Calculated properties

a Si dangling bond (backed by three N) with P in place of the Si near the interface of Si3N4 on the polar faces of Al0.25Ga0.75N, 1.0 Å into the amorphous Si3N4 from interface 2, the N face, (000-1), of Al0.25Ga0.75N against Si3N4 | HISS (remark: one site in one model; the defect moves or rebonds away from this site; the same calculation in HSE06 missed its lab check) | +2/0 CTL relative to the Al0.25Ga0.75N VBM: 2.25 eV